First-principles data

formula	case	method	remark	tilt angle of the tails relative to the surface normal [deg]
bare (111)-oriented iridium surface	ordered monolayer of the amine C4H11N (R-NH2 → RNH2*, R = butyl), 5.24 molecules per square nanometre, with 1 in the computational cell	rev-vdW-DF2	this kind of calculation missed its lab check; such tilts were far too large	11
bare Co(0001)	ordered monolayer of the phosphonic acid C11H26NO3P (R-PO(OH)2 → RPO3H* + ½ H2, R = 11-aminoundecyl), 3.81 molecules per nm², 1 per cell	rev-vdW-DF2	this kind of calculation missed its lab check; such tilts were far too large	52
bare (10-10) surface of GaN	ordered monolayer of the sulfonic acid C12H26O3S (R-SO3H → RSO3* + H*, R = dodecyl, H* on a surface anion), 3.04 molecules per square nanometre, with 1 in the computational cell	rev-vdW-DF2	this kind of calculation missed its lab check; such tilts were far too large	54
bare (111)-oriented silver surface	ordered monolayer of the carboxylic acid C13H10O2 (R-COOH → RCOO* + ½ H2, R = biphenyl-4-yl), 3.47 molecules per square nanometre, with 1 in the computational cell	rev-vdW-DF2	this kind of calculation missed its lab check; such tilts were far too large	43
bare (110) surface of RuAl	ordered monolayer of the thiol C4H10S (R-SH → RS* + ½ H2, R = butyl), 3.99 molecules per square nanometre, with 1 in the computational cell	rev-vdW-DF2	this kind of calculation missed its lab check; r2SCAN+rVV10's magnetism here may be an artefact; such tilts were far too large	46
bare (110) surface of NiAl	ordered monolayer of the phosphonic acid C4H11O3P (R-PO(OH)2 → RPO3* + H2, R = butyl), 4.33 molecules per square nanometre, with 1 in the computational cell	rev-vdW-DF2	this kind of calculation missed its lab check; such tilts were far too large	44
clean anatase TiO2(101) surface	ordered monolayer of the carboxylic acid C12H25NO2 (R-COOH → RCOO* + H*, R = 11-aminoundecyl, H* on a surface anion), 2.58 molecules per square nanometre, with 1 in the computational cell	rev-vdW-DF2	this kind of calculation missed its lab check; such tilts were far too large	64